Simulation summary

WMo (space group No. 65) by DFT-r2SCAN => near-Fermi-level density of states (DOS, window half-width ≈ 0.4 eV) 0.507 states/eV per atom
TaSiC₂ (space group No. 156), neutral C vacancy defect (Vac_C) (site 6 of 6), 36 atoms/cell by DFT-PBE => near-Fermi-level density of states (DOS, window half-width ≈ 0.4 eV) 0.343 states/eV per atom
TaMoTe₄ (space group No. 187), neutral Ta on the Mo site (Ta_Mo), 24 atoms/cell by DFT-r2SCAN (remark: doubtful) => near-Fermi-level density of states (DOS, window half-width ≈ 0.4 eV) 0.556 states/eV per atom
WSiC₂ (space group No. 160), neutral Si vacancy defect (Vac_Si), 28 atoms/cell by DFT-PBE => near-Fermi-level density of states (DOS, window half-width ≈ 0.4 eV) 0.374 states/eV per atom
Mo2Te3Se, sheet by DFT-PBE => near-Fermi-level density of states (DOS, window half-width ≈ 0.4 eV) 0.275 states/eV per atom
MoAl₁₂ (space group No. 204), neutral B interstitial (Bᵢ), 26 atoms/cell by DFT-r2SCAN => near-Fermi-level density of states (DOS, window half-width ≈ 0.4 eV) 0.271 states/eV per atom
LiB₄Ge (space group No. 47), neutral B vacancy defect (Vac_B) (site 1 of 2), 24 atoms/cell by DFT (LDA) => near-Fermi-level density of states (DOS, window half-width ≈ 0.4 eV) 0.204 states/eV per atom
tetragonal KNi₂Se₂ (potassium nickel selenide) (space group I4/mmm), rubidium replacing potassium, 1 in 5 by LAK (remark: doubtful: the cells may differ in a second way, such as a distortion that only some of them made, so their differences needn't come from the stated change) => near-Fermi-level density of states (DOS, window half-width ≈ 0.4 eV) 1.080 states/eV per atom